Within PBE, Ba3Al2Si2 (space group Immm) is found to have a mass density of 3.93 g/cm³, an energy above the lowest-energy combination of other phases of -14 meV atom⁻¹, a cohesive energy (E_coh) of 3.47 eV per atom and a density of states at the Fermi level of 0.49 per eV per atom. Within r²SCAN, tetragonal Cu2LaSrBaO6 (space group I4mm) (spin-unpolarized) is found to have a mass density of 6.38 g/cm³, a cohesive energy (E_coh) of 5.17 eV per atom and a density of states at the Fermi level of 0.326 per eV per atom. ThAu2Zn2 (space group I4/mmm) was studied in PBE, where its mass density equals 12.14 g/cm³, its energy above the lowest-energy combination of other phases equals 17 meV atom⁻¹, its cohesive energy (E_coh) equals 3.39 eV per atom and its density of states at the Fermi level equals 0.52 per eV per atom. LiZnAlF6 (space group P312) was studied in r²SCAN, where its mass density equals 3.70 g/cm³, its energy above the lowest-energy combination of other phases equals 39 meV atom⁻¹ and its cohesive energy (E_coh) equals 4.57 eV per atom. TlBaPbF5 (space group Ama2) was studied in r²SCAN, where its mass density equals 6.35 g/cm³, its energy above the lowest-energy combination of other phases equals 39 meV atom⁻¹ and its cohesive energy (E_coh) equals 4.38 eV per atom. Within r²SCAN, orthorhombic GaOs2B (space group Amm2) is found to have a mass density of 15.81 g/cm³, a cohesive energy (E_coh) of 6.36 eV per atom and a density of states at the Fermi level of 0.31 per eV per atom. Within r²SCAN, cubic Sc2NF3 (space group Pn-3m) is found to have a mass density of 4.00 g/cm³, an energy above the lowest-energy combination of other phases of 350 meV atom⁻¹ and a cohesive energy (E_coh) of 5.79 eV per atom. Within r2SCAN+rVV10, Ca[B(OH)4]2·2H2O (space group P2/c) is found to have a mass density of 2.00 g/cm³, an energy above the lowest-energy combination of other phases of 3 meV atom⁻¹ and a cohesive energy (E_coh) of 4.47 eV per atom. Experiment gives it a density of 1.88 g/cm³ (hexahydroborite, calculated from X-ray cell). Within r2SCAN+rVV10, Ti(HPO3)2 (space group P-3) is found to have a mass density of 2.76 g/cm³ and a cohesive energy (E_coh) of 5.26 eV per atom. Within r²SCAN, orthorhombic ZrGe2 (space group Cmcm) is found to have a mass density of 7.18 g/cm³, an energy above the lowest-energy combination of other phases of -43 meV atom⁻¹, a cohesive energy (E_coh) of 5.10 eV per atom and a density of states at the Fermi level of 0.26 per eV per atom. tetragonal LaSb2O4Cl (space group P4/mmm) was studied in LDA, where its mass density equals 6.34 g/cm³. Within r²SCAN, cubic AlRuY2 (space group Fm-3m) is found to have a mass density of 5.90 g/cm³, an energy above the lowest-energy combination of other phases of 144 meV atom⁻¹, a cohesive energy (E_coh) of 4.91 eV per atom and a density of states at the Fermi level of 0.51 per eV per atom. Within r2SCAN+rVV10, rhombohedral InBaSiH (space group R-3m) is found to have a mass density of 4.85 g/cm³, an energy above the lowest-energy combination of other phases of 56 meV atom⁻¹, a cohesive energy (E_coh) of 3.45 eV per atom and a density of states at the Fermi level of 0.02 per eV per atom. Within r2SCAN+rVV10, tetragonal InRbBr2 (space group I41/amd) is found to have a mass density of 3.98 g/cm³, an energy above the lowest-energy combination of other phases of 53 meV atom⁻¹ and a cohesive energy (E_coh) of 2.93 eV per atom. Within r²SCAN, monoclinic InCdAgS3 (space group P21) is found to have a mass density of 4.79 g/cm³, an energy above the lowest-energy combination of other phases of 1 meV atom⁻¹ and a cohesive energy (E_coh) of 3.19 eV per atom. cubic Ra3SbN (space group Pm-3m) was studied in r2SCAN+rVV10, where its mass density equals 7.46 g/cm³, its energy above the lowest-energy combination of other phases equals 93 meV atom⁻¹, its cohesive energy (E_coh) equals 3.36 eV per atom and its density of states at the Fermi level equals 0.09 per eV per atom. trigonal Cu2ThCaSi2 (space group P-3m1) was studied in r²SCAN, where its mass density equals 6.31 g/cm³, its energy above the lowest-energy combination of other phases equals -26 meV atom⁻¹, its cohesive energy (E_coh) equals 4.79 eV per atom and its density of states at the Fermi level equals 0.23 per eV per atom. hexagonal Pd3Ra (space group P-62m) was studied in r²SCAN, where its mass density equals 8.77 g/cm³, its energy above the lowest-energy combination of other phases equals 74 meV atom⁻¹, its cohesive energy (E_coh) equals 3.77 eV per atom and its density of states at the Fermi level equals 0.52 per eV per atom. Within r²SCAN, Th16As2O29 (space group Fmm2) is found to have a mass density of 9.50 g/cm³, an energy above the lowest-energy combination of other phases of 209 meV atom⁻¹ and a cohesive energy (E_coh) of 7.69 eV per atom. Within r²SCAN, rhombohedral Ni4LaCa (space group R-3m) is found to have a mass density of 7.34 g/cm³, an energy above the lowest-energy combination of other phases of 15 meV atom⁻¹, a cohesive energy (E_coh) of 4.30 eV per atom and a density of states at the Fermi level of 0.81 per eV per atom. Within r²SCAN, hexagonal Pt3Y (space group P63/mmc) is found to have a mass density of 16.19 g/cm³, an energy above the lowest-energy combination of other phases of 22 meV atom⁻¹, a cohesive energy (E_coh) of 6.33 eV per atom and a density of states at the Fermi level of 0.83 per eV per atom. Within r²SCAN, LaCu4Ag (space group F-43m) is found to have a mass density of 8.71 g/cm³, an energy above the lowest-energy combination of other phases of 9 meV atom⁻¹, a cohesive energy (E_coh) of 3.88 eV per atom and a density of states at the Fermi level of 0.42 per eV per atom. hexagonal HgTi2N (space group P63/mmc) was studied in r²SCAN, where its mass density equals 9.10 g/cm³, its energy above the lowest-energy combination of other phases equals -34 meV atom⁻¹, its cohesive energy (E_coh) equals 4.80 eV per atom and its density of states at the Fermi level equals 0.46 per eV per atom. orthorhombic AlLiTe2 (space group Pnma) was studied in r2SCAN+rVV10, where its mass density equals 3.96 g/cm³ and its cohesive energy (E_coh) equals 3.36 eV per atom.